According to r2SCAN+rVV10, a short-circuited SrVO₃(001)/ZrO₂(001)/SrVO₃(001) capacitor with a polar Pca2_1 film and SrO-terminated electrodes (8 cation planes thick, cubic perovskite SrVO3 strained to fit the film, abrupt single-domain model, polarization counted from cubic fluorite) (remark: not checked against measurements; the electrode is strained by up to 6.3%) has a zero-field out-of-plane polarisation of the structure at the film centre, referenced to the cubic fluorite phase of 61.6 μC cm⁻² and an ε_zz at the film center (relative to bulk at the same in-plane lattice) of -0.5 %.
At the r2SCAN+rVV10 level, a slab of Pca2_1 HfO₂(001) in contact on both sides with the Ni face of short-circuited NiSi₂(001) electrodes (8 cation planes thick, fluorite-type NiSi2 strained to fit the film, abrupt single-domain model, polarization counted from cubic fluorite) (remark: not checked against measurements; the electrode is strained by up to 6.7%) shows a zero-field out-of-plane polarisation of the structure at the film centre, referenced to the cubic fluorite phase of 58.8 μC cm⁻², a D (mid-film) of 59.1 μC cm⁻² and an ε_zz at the film center (relative to bulk at the same in-plane lattice) of -0.2 %.
At the r2SCAN+rVV10 level, a shorted capacitor of wurtzite Zn0.67Mg0.33O (0001) between Al(111) electrodes (8 cation planes thick, ordered alloy with zigzag chains of the rarer cation, fcc Al strained to fit the film, single domain) (remark: not checked against measurements; an electrode reconstructed; an interface reacted; carriers spilled into the film in r2SCAN+rVV10, so barriers and fields reflect a pinned band edge, not the interface) shows a normal component of the zero-field polarization for the geometry of the film's central layers, measured from the centrosymmetric layered hexagonal structure of 82.9 μC cm⁻² and a D (mid-film) of 82.8 μC cm⁻².
According to r2SCAN+rVV10, an orthorhombic (Pca2_1) Hf₀.₅Zr₀.₅O₂(001) ferroelectric capacitor with W(110) electrodes at zero bias (8 cation planes thick, ordered alloy, bcc W strained to fit the film, abrupt single-domain model, polarization counted from cubic fluorite, with W in place of all the outermost cations and 1 O added for each outermost cation at its top interface, polarized away from the top interface) (remark: not checked against measurements; the film became distorted at an interface) has a zero-field out-of-plane polarisation of the structure at the film centre, referenced to the cubic fluorite phase of 51.0 μC cm⁻², a D (mid-film) of 50.3 μC cm⁻², an ε_zz at the film center (relative to bulk at the same in-plane lattice) of -0.1 % and a bulk ⟨Δz⟩ (mean out-of-plane polar cation–anion offset) of 0.29 angstrom.
According to r2SCAN+rVV10, the Rh(111)/wz-Al₀.₆₇Sc₀.₃₃N(0001)/Rh(111) heterostructure under short-circuit conditions (8 cation planes thick, ordered alloy with zigzag chains of the rarer cation, fcc Rh strained to fit the film, abrupt single-domain model) (remark: not checked against measurements) has a normal component of the zero-field polarization for the geometry of the film's central layers, measured from the centrosymmetric layered hexagonal structure of 106.8 μC cm⁻², a D (mid-film) of 107.0 μC cm⁻², an ε_zz at the film center (relative to bulk at the same in-plane lattice) of 0.1 % and a bulk ⟨Δz⟩ (mean out-of-plane polar cation–anion offset) of 0.50 angstrom.
According to r2SCAN+rVV10, a slab of Pca2_1 Hf₀.₅Zr₀.₅O₂(111) in contact on both sides with the Si face of short-circuited CoSi₂(111) electrodes (6 cation planes thick, ordered alloy, fluorite-type CoSi2 strained to fit the film, abrupt single-domain model, polarization counted from cubic fluorite) (remark: not checked against measurements) has a zero-field out-of-plane polarisation of the structure at the film centre, referenced to the cubic fluorite phase of 32.5 μC cm⁻², a D (mid-film) of 32.5 μC cm⁻², an ε_zz at the film center (relative to bulk at the same in-plane lattice) of 0.1 % and a bulk ⟨Δz⟩ (mean out-of-plane polar cation–anion offset) of 0.17 angstrom.
According to r2SCAN+rVV10, a shorted capacitor of polar (Pca21) Hf0.5Zr0.5O2 (111) between Rh(111) electrodes (6 cation planes thick, ordered alloy, fcc Rh strained to fit the film, abrupt single-domain model, polarization counted from cubic fluorite) (remark: not checked against measurements) has a zero-field out-of-plane polarisation of the structure at the film centre, referenced to the cubic fluorite phase of 33.4 μC cm⁻², a D (mid-film) of 33.7 μC cm⁻², an ε_zz at the film center (relative to bulk at the same in-plane lattice) of 0.0 % and a bulk ⟨Δz⟩ (mean out-of-plane polar cation–anion offset) of 0.17 angstrom.
At the r2SCAN+rVV10 level, a shorted capacitor of wurtzite AlN (0001) between N-ended HfN(111) electrodes (8 cation planes thick, rock-salt HfN strained to fit the film, abrupt single-domain model) (remark: not checked against measurements) shows a normal component of the zero-field polarization for the geometry of the film's central layers, measured from the centrosymmetric layered hexagonal structure of 139.4 μC cm⁻², a D (mid-film) of 143.3 μC cm⁻², an ε_zz at the film center (relative to bulk at the same in-plane lattice) of 0.4 % and a bulk ⟨Δz⟩ (mean out-of-plane polar cation–anion offset) of 0.59 angstrom.
According to r2SCAN+rVV10, a slab of Pca2_1 ZrO₂(111) in contact on both sides with the Si face of short-circuited CoSi₂(111) electrodes (6 cation planes thick, fluorite-type CoSi2 strained to fit the film, abrupt single-domain model, polarization counted from cubic fluorite) (remark: not checked against measurements) has a zero-field out-of-plane polarisation of the structure at the film centre, referenced to the cubic fluorite phase of 33.5 μC cm⁻², a D (mid-film) of 33.8 μC cm⁻², an ε_zz at the film center (relative to bulk at the same in-plane lattice) of 0.0 % and a bulk ⟨Δz⟩ (mean out-of-plane polar cation–anion offset) of 0.17 angstrom.
According to r2SCAN+rVV10, a short-circuited NbN(111)/Zn₀.₆₇Mg₀.₃₃O(0001)/NbN(111) capacitor with a wurtzite film and N-terminated electrodes (8 cation planes thick, ordered alloy with zigzag chains of the rarer cation, rock-salt NbN strained to fit the film, abrupt single-domain model) (remark: not checked against measurements; an electrode reconstructed; a band edge is near the Fermi level in r2SCAN+rVV10, so carriers may spill into the film) has a normal component of the zero-field polarization for the geometry of the film's central layers, measured from the centrosymmetric layered hexagonal structure of 83.1 μC cm⁻² and a D (mid-film) of 83.5 μC cm⁻².
According to r2SCAN+rVV10, wurtzite GaN(0001) sandwiched between short-circuited Zr(0001) electrodes (8 cation planes thick, hcp Zr strained to fit the film, single domain) (remark: not checked against measurements; an electrode reconstructed; an interface reacted) has a normal component of the zero-field polarization for the geometry of the film's central layers, measured from the centrosymmetric layered hexagonal structure of 137.0 μC cm⁻², a D (mid-film) of 140.8 μC cm⁻² and an ε_zz at the film center (relative to bulk at the same in-plane lattice) of 0.1 %.
According to r2SCAN+rVV10, a wurtzite-phase AlN(0001) capacitor with RuO₂-terminated SrRuO₃(001) top and bottom electrodes shorted together (8 cation planes thick, cubic perovskite SrRuO3 strained to fit the film, single domain) (remark: not checked against measurements; an electrode reconstructed; an interface reacted) has a normal component of the zero-field polarization for the geometry of the film's central layers, measured from the centrosymmetric layered hexagonal structure of 132.6 μC cm⁻² and an ε_zz at the film center (relative to bulk at the same in-plane lattice) of -0.2 %.
According to r2SCAN+rVV10, a shorted MIM structure with TiN(001) plates and a (001)-oriented P4mm PbTiO₃ insulator (16 cation planes thick, ending in TiO2 below and PbO above, rock-salt TiN strained to fit the film, abrupt single-domain model, polarized toward the top interface) (remark: not checked against measurements; the electrode is strained by up to 8.1%; carriers spilled into the film in r2SCAN+rVV10, so barriers and fields reflect a pinned band edge, not the interface) has a P_z(E = 0) of the mid-film structure of 87.8 μC cm⁻².
According to r2SCAN+rVV10, the Nb(110)/wz-AlN(0001)/Nb(110) heterostructure under short-circuit conditions (8 cation planes thick, bcc Nb strained to fit the film, abrupt single-domain model) (remark: not checked against measurements) has a normal component of the zero-field polarization for the geometry of the film's central layers, measured from the centrosymmetric layered hexagonal structure of 136.6 μC cm⁻², a D (mid-film) of 138.0 μC cm⁻², an ε_zz at the film center (relative to bulk at the same in-plane lattice) of 0.0 % and a bulk ⟨Δz⟩ (mean out-of-plane polar cation–anion offset) of 0.59 angstrom.
At the r2SCAN+rVV10 level, the Al(111)/wz-Al₀.₆₇Sc₀.₃₃N(0001)/Al(111) heterostructure under short-circuit conditions (8 cation planes thick, ordered alloy with zigzag chains of the rarer cation, fcc Al strained to fit the film, abrupt single-domain model, with 2/3 N added for each outermost cation at its top interface, polarized away from the top interface) (remark: not checked against measurements; an electrode reconstructed) shows a normal component of the zero-field polarization for the geometry of the film's central layers, measured from the centrosymmetric layered hexagonal structure of 106.5 μC cm⁻², a D (mid-film) of 106.8 μC cm⁻² and an ε_zz at the film center (relative to bulk at the same in-plane lattice) of 0.1 %.
At the r2SCAN+rVV10 level, a short-circuited Pt(001)/PbTiO₃(001)/Pt(001) capacitor with a tetragonal P4mm film (17 cation planes thick, ending in PbO, at -3% biaxial strain, fcc Pt strained to fit the film, abrupt single-domain model) (remark: not checked against measurements) shows a P_z(E = 0) of the mid-film structure of 113.4 μC cm⁻², a D (mid-film) of 112.2 μC cm⁻², an ε_zz at the film center (relative to bulk at the same in-plane lattice) of -0.8 % and a bulk ⟨Δz⟩ (mean out-of-plane polar cation–anion offset) of 0.60 angstrom.
According to r2SCAN+rVV10, an orthorhombic (Pca2_1) Hf₀.₅Zr₀.₅O₂(001) ferroelectric capacitor with Nb(110) electrodes at zero bias (8 cation planes thick, ordered alloy, bcc Nb strained to fit the film, abrupt single-domain model, polarization counted from cubic fluorite) (remark: not checked against measurements) has a zero-field out-of-plane polarisation of the structure at the film centre, referenced to the cubic fluorite phase of 53.7 μC cm⁻², a D (mid-film) of 53.1 μC cm⁻², an ε_zz at the film center (relative to bulk at the same in-plane lattice) of -0.1 % and a bulk ⟨Δz⟩ (mean out-of-plane polar cation–anion offset) of 0.29 angstrom.
At the r2SCAN+rVV10 level, a short-circuited V(001)/BaTiO₃(001)/V(001) capacitor with a tetragonal P4mm film (17 cation planes thick, ending in BaO, bcc V strained to fit the film, abrupt single-domain model, polarity named as it started) (remark: not checked against measurements; the electrode is strained by up to 5.9%; the film lost most of its polarization as it relaxed; carriers spilled into the film in r2SCAN+rVV10, so barriers and fields reflect a pinned band edge, not the interface) shows a P_z(E = 0) of the mid-film structure of 5.6 μC cm⁻².
According to r2SCAN+rVV10, a short-circuited TiN(111)/Al₀.₆₇Sc₀.₃₃N(0001)/TiN(111) capacitor with a wurtzite film and N-terminated electrodes (8 cation planes thick, ordered alloy with zigzag chains of the rarer cation, rock-salt TiN strained to fit the film, abrupt single-domain model) (remark: not checked against measurements; the electrode is strained by up to 5.6%) has a normal component of the zero-field polarization for the geometry of the film's central layers, measured from the centrosymmetric layered hexagonal structure of 106.1 μC cm⁻², a D (mid-film) of 106.2 μC cm⁻² and an ε_zz at the film center (relative to bulk at the same in-plane lattice) of 0.1 %.
At the r2SCAN+rVV10 level, a shorted Hf₀.₅Zr₀.₅O₂-based FeCAP (Pca21 phase, (111) orientation) with Pd(111) electrodes (6 cation planes thick, ordered alloy, fcc Pd strained to fit the film, abrupt single-domain model, polarization counted from cubic fluorite) (remark: not checked against measurements) shows a zero-field out-of-plane polarisation of the structure at the film centre, referenced to the cubic fluorite phase of 30.1 μC cm⁻², a D (mid-film) of 29.5 μC cm⁻², an ε_zz at the film center (relative to bulk at the same in-plane lattice) of 0.0 % and a bulk ⟨Δz⟩ (mean out-of-plane polar cation–anion offset) of 0.17 angstrom.
At the r2SCAN+rVV10 level, a shorted capacitor of tetragonal (P4mm) PbTiO3 (001) between Pd(001) electrodes (16 cation planes thick, ending in TiO2 below and PbO above, fcc Pd strained to fit the film, abrupt single-domain model, polarized toward the top interface) (remark: not checked against measurements) shows a P_z(E = 0) of the mid-film structure of 85.3 μC cm⁻², a D (mid-film) of 84.4 μC cm⁻², an ε_zz at the film center (relative to bulk at the same in-plane lattice) of -0.8 % and a bulk ⟨Δz⟩ (mean out-of-plane polar cation–anion offset) of 0.41 angstrom.
At the r2SCAN+rVV10 level, a short-circuited TaC(111)/Al₀.₇₅Sc₀.₂₅N(0001)/TaC(111) capacitor with a wurtzite film and Ta-terminated electrodes (8 cation planes thick, ordered alloy with zigzag chains of the rarer cation, rock-salt TaC strained to fit the film, abrupt single-domain model) (remark: not checked against measurements) shows a normal component of the zero-field polarization for the geometry of the film's central layers, measured from the centrosymmetric layered hexagonal structure of 113.1 μC cm⁻², a D (mid-film) of 110.6 μC cm⁻², an ε_zz at the film center (relative to bulk at the same in-plane lattice) of -0.6 % and a bulk ⟨Δz⟩ (mean out-of-plane polar cation–anion offset) of 0.55 angstrom.
At the r2SCAN+rVV10 level, a shorted capacitor of polar (Pca21) Hf0.5Zr0.5O2 (001) between Mo-ended MoN(0001) electrodes (8 cation planes thick, ordered alloy, NiAs-type MoN strained to fit the film, abrupt single-domain model, polarization counted from cubic fluorite) (remark: not checked against measurements; the electrode is strained by up to 8.1%) shows a zero-field out-of-plane polarisation of the structure at the film centre, referenced to the cubic fluorite phase of 63.2 μC cm⁻², a D (mid-film) of 65.2 μC cm⁻² and an ε_zz at the film center (relative to bulk at the same in-plane lattice) of -0.4 %.
At the r2SCAN+rVV10 level, an orthorhombic (Pca2_1) Hf₀.₅Zr₀.₅O₂(001) ferroelectric capacitor with Al(110) electrodes at zero bias (8 cation planes thick, ordered alloy, fcc Al strained to fit the film, abrupt single-domain model, polarization counted from cubic fluorite) (remark: not checked against measurements; the electrode is strained by up to 6.9%; an electrode reconstructed) shows a zero-field out-of-plane polarisation of the structure at the film centre, referenced to the cubic fluorite phase of 57.8 μC cm⁻², a D (mid-film) of 58.6 μC cm⁻² and an ε_zz at the film center (relative to bulk at the same in-plane lattice) of -0.2 %.
At the r2SCAN+rVV10 level, a shorted capacitor of polar (Pca21) ZrO2 (001) between N-ended VN(111) electrodes (8 cation planes thick, rock-salt VN strained to fit the film, abrupt single-domain model, polarization counted from cubic fluorite) (remark: not checked against measurements; the electrode is strained by up to 5.0%; an electrode reconstructed) shows a zero-field out-of-plane polarisation of the structure at the film centre, referenced to the cubic fluorite phase of 63.2 μC cm⁻², a D (mid-film) of 64.5 μC cm⁻² and an ε_zz at the film center (relative to bulk at the same in-plane lattice) of -0.7 %.
According to r2SCAN+rVV10, a shorted capacitor of wurtzite Al0.67Sc0.33N (0001) between Re(0001) electrodes (8 cation planes thick, ordered alloy with zigzag chains of the rarer cation, hcp Re strained to fit the film, abrupt single-domain model) (remark: not checked against measurements) has a normal component of the zero-field polarization for the geometry of the film's central layers, measured from the centrosymmetric layered hexagonal structure of 107.7 μC cm⁻², a D (mid-film) of 107.9 μC cm⁻², an ε_zz at the film center (relative to bulk at the same in-plane lattice) of 0.3 % and a bulk ⟨Δz⟩ (mean out-of-plane polar cation–anion offset) of 0.50 angstrom.
According to r2SCAN+rVV10, a wurtzite AlN(0001) slab between two VN(001) contacts held at equal potential (8 cation planes thick, rock-salt VN strained to fit the film, abrupt single-domain model) (remark: not checked against measurements; the electrode is strained by up to 7.3%; an electrode reconstructed) has a normal component of the zero-field polarization for the geometry of the film's central layers, measured from the centrosymmetric layered hexagonal structure of 135.4 μC cm⁻² and an ε_zz at the film center (relative to bulk at the same in-plane lattice) of 0.0 %.
According to r2SCAN+rVV10, a shorted capacitor of tetragonal (P4mm) KNbO3 (001) between Ir-ended IrAl(001) electrodes (17 cation planes thick, ending in KO, CsCl-type IrAl strained to fit the film, abrupt single-domain model) (remark: not checked against measurements; the electrode is strained by up to 6.1%; carriers spilled into the film in r2SCAN+rVV10, so barriers and fields reflect a pinned band edge, not the interface) has a P_z(E = 0) of the mid-film structure of 27.8 μC cm⁻².
At the r2SCAN+rVV10 level, an orthorhombic (Pca2_1) Hf₀.₅Zr₀.₅O₂(001) ferroelectric capacitor with Mo(110) electrodes at zero bias (8 cation planes thick, ordered alloy, bcc Mo strained to fit the film, abrupt single-domain model, polarization counted from cubic fluorite, with 1/2 O added for each outermost cation at its top interface, polarized toward the top interface) (remark: not checked against measurements) shows a zero-field out-of-plane polarisation of the structure at the film centre, referenced to the cubic fluorite phase of 54.0 μC cm⁻², a D (mid-film) of 53.8 μC cm⁻², an ε_zz at the film center (relative to bulk at the same in-plane lattice) of 0.0 % and a bulk ⟨Δz⟩ (mean out-of-plane polar cation–anion offset) of 0.29 angstrom.
According to r2SCAN+rVV10, a short-circuited thin-film capacitor of (001)-oriented P4mm BaTiO₃ contacted by the NiO₂ planes of two LaNiO₃(001) electrodes (17 cation planes thick, ending in BaO, cubic perovskite LaNiO3 strained to fit the film, abrupt single-domain model) (remark: not checked against measurements; a band edge is near the Fermi level in r2SCAN+rVV10, so carriers may spill into the film) has a P_z(E = 0) of the mid-film structure of 23.1 μC cm⁻².
According to r2SCAN+rVV10, a shorted Hf₀.₅Zr₀.₅O₂-based FeCAP (Pca21 phase, (111) orientation) with Ir(111) electrodes (8 cation planes thick, ordered alloy, fcc Ir strained to fit the film, abrupt single-domain model, polarization counted from cubic fluorite) (remark: not checked against measurements) has a zero-field out-of-plane polarisation of the structure at the film centre, referenced to the cubic fluorite phase of 33.2 μC cm⁻², a D (mid-film) of 33.6 μC cm⁻², an ε_zz at the film center (relative to bulk at the same in-plane lattice) of 0.0 % and a bulk ⟨Δz⟩ (mean out-of-plane polar cation–anion offset) of 0.17 angstrom.
At the r2SCAN+rVV10 level, a short-circuited thin-film capacitor of (001)-oriented P4mm KNbO₃ contacted by the SrO planes of two SrVO₃(001) electrodes (17 cation planes thick, ending in NbO2, cubic perovskite SrVO3 strained to fit the film, abrupt single-domain model) (remark: not checked against measurements; carriers spilled into the film in r2SCAN+rVV10, so barriers and fields reflect a pinned band edge, not the interface) shows a P_z(E = 0) of the mid-film structure of 25.9 μC cm⁻².